| crystal | space group | case | theory | remark | result |
|---|---|---|---|---|---|
| InBN<sub>2</sub> | P3m1, #156 | - | DFT-LDA | doubtful: the cell is unstable against strain in DFT | stiffness matrix element C11 135.4 GPa; stiffness matrix element C12 249.9 GPa; stiffness matrix element C13 111.9 GPa; stiffness matrix element C33 587.1 GPa; stiffness matrix element C44 59.09 GPa |
| InFeNAs | P3m1, #156 | - | DFT (PBEsol) | doubtful: the cell is unstable against strain in DFT | stiffness matrix element C11 177.6 GPa; stiffness matrix element C12 116.6 GPa; stiffness matrix element C13 34.68 GPa; stiffness matrix element C33 145.3 GPa; stiffness matrix element C44 -34.85 GPa |
| ScBN<sub>2</sub> | P3m1, #156 | - | DFT (PBEsol) | doubtful: the cell is unstable against strain in DFT | stiffness matrix element C11 -222.3 GPa; stiffness matrix element C12 535.5 GPa; stiffness matrix element C13 150.1 GPa; stiffness matrix element C33 415.3 GPa; stiffness matrix element C44 -124.9 GPa |
| Ti2MoCN2 | P-3m1 | - | MACE-MPA-0 (machine-learned potential) | - | stiffness matrix element C11 419.8 GPa; stiffness matrix element C12 202.6 GPa; stiffness matrix element C13 183.5 GPa; stiffness matrix element C33 434.9 GPa; stiffness matrix element C44 -159.4 GPa |
| V2Ag4GaSi | R-3m | - | SevenNet-l3i5 (machine-learned potential) | - | stiffness matrix element C11 150.1 GPa; stiffness matrix element C12 123.1 GPa; stiffness matrix element C13 101.7 GPa; stiffness matrix element C33 157.1 GPa; stiffness matrix element C44 4.10 GPa |
| AgCu<sub>3</sub>Pd<sub>2</sub>Sn<sub>2</sub> | R3m, #160 | - | MACE-MPA-0 (machine-learned potential) | - | stiffness matrix element C11 159.6 GPa; stiffness matrix element C12 98.50 GPa; stiffness matrix element C13 76.39 GPa; stiffness matrix element C33 164.9 GPa; stiffness matrix element C44 10.75 GPa |
| Mn<sub>3</sub>Ga | Pm-3n, #223 | - | MACE-MPA-0 (machine-learned potential) | not the ground state | stiffness matrix element C11 210.9 GPa; stiffness matrix element C12 27.24 GPa; stiffness matrix element C44 -4.93 GPa |
| MgGeZnO<sub>3</sub> | P3m1, #156 | - | MACE-MPA-0 (machine-learned potential) | - | stiffness matrix element C11 88.60 GPa; stiffness matrix element C12 127.1 GPa; stiffness matrix element C13 47.27 GPa; stiffness matrix element C33 148.8 GPa; stiffness matrix element C44 -47.78 GPa |
| SnTiO<sub>2</sub> | R-3m, #166 | - | SevenNet-l3i5 (machine-learned potential) | - | stiffness matrix element C11 201.9 GPa; stiffness matrix element C12 81.07 GPa; stiffness matrix element C13 3.59 GPa; stiffness matrix element C33 36.86 GPa; stiffness matrix element C44 -3.80 GPa |
| lithium oxide (Li<sub>2</sub>O) | Pn-3m, #224 | - | DFT-LDA | doubtful: the cell is unstable against strain in DFT | stiffness matrix element C11 51.03 GPa; stiffness matrix element C12 62.71 GPa; stiffness matrix element C44 32.76 GPa |
| Ag<sub>2</sub>AuIn | Fm-3m, #225 | - | PET-OMat-S (machine-learned potential) | - | stiffness matrix element C11 82.47 GPa; stiffness matrix element C12 92.08 GPa; stiffness matrix element C44 44.73 GPa |
| CaZnNI | R3m, #160 | - | SevenNet-0 (machine-learned potential) | - | stiffness matrix element C11 91.61 GPa; stiffness matrix element C12 63.36 GPa; stiffness matrix element C13 0.47 GPa; stiffness matrix element C33 -14.39 GPa; stiffness matrix element C44 -4.38 GPa |
| PdAl | Pm-3m | on the lattice of PdIn | SevenNet-l3i5 (machine-learned potential) | - | stiffness matrix element C11 31.14 GPa; stiffness matrix element C12 42.58 GPa; stiffness matrix element C44 -0.14 GPa |
| PbZnSSe | P3m1, #156 | - | vdW-DF2 | doubtful: the cell is unstable against strain in DFT | stiffness matrix element C11 47.87 GPa; stiffness matrix element C12 25.05 GPa; stiffness matrix element C13 26.65 GPa; stiffness matrix element C33 59.47 GPa; stiffness matrix element C44 -14.51 GPa |
| NaInTe<sub>2</sub> | I4/mcm, #140 | - | DFT (PBEsol) | - | stiffness matrix element C11 27.57 GPa; stiffness matrix element C12 27.44 GPa; stiffness matrix element C13 10.59 GPa; stiffness matrix element C33 67.48 GPa; stiffness matrix element C44 9.49 GPa |
| Sr<sub>2</sub>TiRuO<sub>6</sub> | I4/m, #87 | - | MACE-MPA-0 (machine-learned potential) | - | stiffness matrix element C11 236.1 GPa; stiffness matrix element C12 107.2 GPa; stiffness matrix element C13 117.5 GPa; stiffness matrix element C33 257.5 GPa; stiffness matrix element C44 -53.45 GPa |
| PtPd<sub>3</sub>CuAl<sub>3</sub> | P4mm, #99 | - | PET-OMat-S (machine-learned potential) | - | stiffness matrix element C11 157.1 GPa; stiffness matrix element C12 160.3 GPa; stiffness matrix element C13 145.0 GPa; stiffness matrix element C33 192.0 GPa; stiffness matrix element C44 71.51 GPa |
| sphalerite-type copper(I) fluoride | - | - | PET-OMat-S (machine-learned potential) | - | stiffness matrix element C11 63.83 GPa; stiffness matrix element C12 68.25 GPa; stiffness matrix element C44 -66.10 GPa |
| Mg<sub>2</sub>Bi | P6/mmm, #191 | - | SevenNet-0 (machine-learned potential) | doubtful: it relaxed to a cell whose proportions differ from the given one's by over 8% | stiffness matrix element C11 48.49 GPa; stiffness matrix element C12 45.20 GPa; stiffness matrix element C13 34.74 GPa; stiffness matrix element C33 87.05 GPa; stiffness matrix element C44 -4.68 GPa |
| AuCu2 | Fm-3m | - | MACE-MPA-0 (machine-learned potential) | doubtful: the cell is unstable against strain in DFT | stiffness matrix element C11 77.26 GPa; stiffness matrix element C12 93.65 GPa; stiffness matrix element C44 -16.88 GPa |
| InAlNSb | R3m, #160 | - | SevenNet-0 (machine-learned potential) | - | stiffness matrix element C11 65.31 GPa; stiffness matrix element C12 50.53 GPa; stiffness matrix element C13 42.79 GPa; stiffness matrix element C33 70.43 GPa; stiffness matrix element C44 -36.17 GPa |
| LiPbGe | P6<sub>3</sub>/mmc, #194 | - | MACE-MPA-0 (machine-learned potential) | doubtful: the cell is unstable against strain in DFT | stiffness matrix element C11 39.90 GPa; stiffness matrix element C12 59.46 GPa; stiffness matrix element C13 10.20 GPa; stiffness matrix element C33 73.39 GPa; stiffness matrix element C44 6.67 GPa |
| AgCu<sub>3</sub>O<sub>2</sub> | R-3m, #166 | - | SevenNet-l3i5 (machine-learned potential) | doubtful: it relaxed to a cell whose proportions differ from the given one's by over 8% | stiffness matrix element C11 90.82 GPa; stiffness matrix element C12 79.04 GPa; stiffness matrix element C13 65.69 GPa; stiffness matrix element C33 79.14 GPa; stiffness matrix element C44 1.67 GPa |
| B2 TaRu | Pm-3m, #221 | - | r2SCAN meta-GGA | doubtful: the cell is unstable against strain in DFT | stiffness matrix element C11 117.1 GPa; stiffness matrix element C12 346.2 GPa; stiffness matrix element C44 87.32 GPa |
| IrRu2NiGe2 | P-4m2 | - | SevenNet-l3i5 (machine-learned potential) | - | stiffness matrix element C11 242.9 GPa; stiffness matrix element C12 249.8 GPa; stiffness matrix element C13 207.9 GPa; stiffness matrix element C33 373.4 GPa; stiffness matrix element C44 34.81 GPa |
| KAg3O2 | P-3m1 | - | MACE-MPA-0 (machine-learned potential) | - | stiffness matrix element C11 37.32 GPa; stiffness matrix element C12 23.88 GPa; stiffness matrix element C13 10.01 GPa; stiffness matrix element C33 14.99 GPa; stiffness matrix element C44 5.71 GPa |
| Cd<sub>2</sub>NF | P-3m1, #164 | - | PET-MAD-S 1.6 (machine-learned potential) | - | stiffness matrix element C11 170.9 GPa; stiffness matrix element C12 70.06 GPa; stiffness matrix element C13 52.16 GPa; stiffness matrix element C33 176.3 GPa; stiffness matrix element C44 -7.54 GPa |
| hexagonal ordered Ba$_{0.5}$Sr$_{0.5}$HfS$_3$ | P$\bar{6}$m2 | - | SevenNet-l3i5 (machine-learned potential) | - | stiffness matrix element C11 70.46 GPa; stiffness matrix element C12 35.85 GPa; stiffness matrix element C13 18.45 GPa; stiffness matrix element C33 109.6 GPa; stiffness matrix element C44 -17.64 GPa |
| iron (Fe) | Fm-3m, #225 | - | CHGNet 0.3.0 (machine-learned potential) | - | stiffness matrix element C11 31.82 GPa; stiffness matrix element C12 53.48 GPa; stiffness matrix element C44 67.36 GPa |
| Sr2NbAuO6 | Fm-3m | - | MACE-MPA-0 (machine-learned potential) | - | stiffness matrix element C11 -177.3 GPa; stiffness matrix element C12 269.6 GPa; stiffness matrix element C44 41.20 GPa |
| Ti | Fm-3m | - | MACE-MPA-0 (machine-learned potential) | - | stiffness matrix element C11 122.5 GPa; stiffness matrix element C12 128.2 GPa; stiffness matrix element C44 68.64 GPa |
| Au2Ga | P63/mmc | - | MACE-MPA-0 (machine-learned potential) | - | stiffness matrix element C11 105.1 GPa; stiffness matrix element C12 117.9 GPa; stiffness matrix element C13 93.95 GPa; stiffness matrix element C33 121.6 GPa; stiffness matrix element C44 -1.58 GPa |